First-principles data

alpha-alumina (space group R-3c), C–C complex (CO–CO), C1 geometry, q = 0
functional: RPBE at r²SCAN's lattice
C-C bond distance at the defect site: 1.442 Å

3C-SiC (space group F-43m), C on Si's site next to a vacancy of Si, 3C polytype, charge -1, Cs symmetry
functional: RPBE at r²SCAN's lattice
shortest C–C bond length at the defect: 1.569 Å

CuAu-I ordered GaInAs2 (space group P-4m2), C–C complex (CAs–CAs), In/Ga alternating (001) planes (ordered model, real alloy largely random), q = +2, C1 point symmetry
functional: RPBE at r²SCAN's lattice
C-C bond distance at the defect in a 64-site cell with one k-point: 1.267 Å